Computed values

Q: What does HSE give for bromine substituting for iodine in a sheet of thorium nitride iodide (25% Br-doped)?
A: The theoretical largest Eg near the Fermi energy is 3.948 eV and the theoretical energy separation between the highest filled and lowest empty states is 3.948 eV.

Task: estimate the HSE result for a neutral arsenic vacancy (site 1 of 2) in ordered AlAs₀.₅Sb₀.₅ [P3m1, #156] (32-atom simulation cell, with respect to the elemental phases) (remark: doubtful: it includes the strain energy of another functional's geometry).
Answer: defect formation energy 4.2 eV

Q: What does optB86b-vdW give for ZrInSeS [R3m]?
A: The DOS within ~0.2 eV of EF is 0.498 states/eV per atom and the average vF is 4.394 10⁵ m/s.

Q: What does r²SCAN give for a neutral Fe vacancy (next to 8 Fe) in Fe3Ir [Fm-3m] (32-atom cell, Ir-rich)?
A: The defect formation energy is 1.5 eV.

Task: estimate the r2SCAN+rVV10 result for Cr₂AlInSe₆ [Cm, #8].
Answer: mass density 5.157 g/cc, ⟨dNN⟩ 2.481 Å, unit cell dimension a 19.18 Å, b-axis lattice constant 3.845 Å, lattice parameter c 6.286 Å and lattice angle β of the conventional cell 91.26 °

Q: What does GGA-PBEsol give for Co₃Ni₃In₂ [Fmmm, #69]?
A: The Co–neighbour distance averaged over the 12 closest atoms is 2.609 Å.

Q: What does r²SCAN give for the (110) surface of Cd2OSe [I-42d] (7.9 Å film)?
A: The ionisation energy is 5.8 eV.

Q: What does HSE give for BaCu₂HfSe₄ [I222, #23]?
A: The theoretical Eg^dir is 2.322 eV.

Task: estimate the HSE result for silver substituting for palladium (13-fold site) in Pd₃Ge [I4/mcm, #140] (1-in-24 replacement).
Answer: DOS within ~0.4 eV of EF 0.206 states/eV per atom

Q: What does r²SCAN give for BaPtZn3 [I4mm]?
A: The unit cell dimension a is 4.486 Å and the lattice parameter c is 10.61 Å.

Task: estimate the GGA-PBEsol result for zirconium substituting for hafnium in Hf₃Si [Pm3̄n, #223] (1-in-24 replacement).
Answer: substitution energy E_sub -0.2 eV

Task: estimate the LAK result for Re substituting for W in WAl5 [P6322] (1 in 6).
Answer: DOS within ~0.4 eV of EF 0.188 states/eV per atom

Task: estimate the r²SCAN result for the (11-20) surface of Sc4Pt2CuZn [R-3m] (4.6 Å film).
Answer: ⟨dNN⟩ 2.636 Å, film thickness measured between the outermost atomic centers 2.459 Å and minimum atomic pair distance r_min 2.595 Å

Q: What does GGA-PBEsol give for K₃ScTa₂O₉ [P3̄m1, #164]?
A: The formation energy is -2.5 eV atom⁻¹.

Q: What does r2SCAN+SOC give for indium substituting for palladium in Ti₆PdAu [Pm3̄, #200] (1-in-4 replacement)?
A: The DOS within ~0.4 eV of EF is 1.061 states/eV per atom.

Task: estimate the r²SCAN result for a neutral carbon vacancy in TlCrC₂O₆ [R3̄, #148] (supercell of 30 atoms).
Answer: mean radial shift ⟨Δr⟩ of the defect's first neighbours (negative if inward) 0.279 Å and max. displacement of host atoms 0.362 Å

Q: What does PET-OMat-S (machine-learned potential) give for neutral antisite zinc on the iron sublattice in ScFeZn₄ [F4̄3m, #216] (24-atom simulation cell, with respect to the elemental phases)?
A: The defect formation energy is -0.2 eV.

Q: What does r²SCAN give for SrTaIr2Al [I-4m2]?
A: The DOS within ~0.2 eV of EF is 0.686 states/eV per atom.

Task: estimate the r²SCAN result for aluminum substituting for tantalum in wolframite-type gallium tantalate [P2/c, #13] (1-in-4 replacement).
Answer: total spin moment ms of the cell 2 Bohr magnetons and maximum local spin moment 0.703 Bohr magnetons

Task: estimate the r²SCAN result for Pt₂CuAl(100) [I4/mmm, #139] (d_slab = 6.0 Å).
Answer: ⟨dNN⟩ 2.590 Å, film thickness measured between the outermost atomic centers 4.200 Å and minimum atomic pair distance r_min 2.557 Å

Task: estimate the SG4 result for a (110) film of PdCu₄Zn₅ (thickness of about 8 Å, with substitution of the outermost Zn by Al) (remark: doubtful).
Answer: DOS within ~0.2 eV of EF 0.282 states/eV per atom

Task: estimate the HISS result for Ta₅Mo₂(0001) [R3̄m, #166] (d_slab = 6.5 Å).
Answer: DOS within ~0.2 eV of EF 1.043 states/eV per atom

Q: What does vdW-DF3-opt2 give for GaAl₄AsSb₄(112̄0) [R3m, #160] (d_slab = 6.4 Å)?
A: The CBM depth below vacuum is 4.9 eV.

Q: What does rev-vdW-DF2 give for boron substituting for germanium in GeAs₂Te₄ [R3̄m, #166] (1-in-4 replacement)?
A: The theoretical energy separation between the highest filled and lowest empty states is 0.000 eV.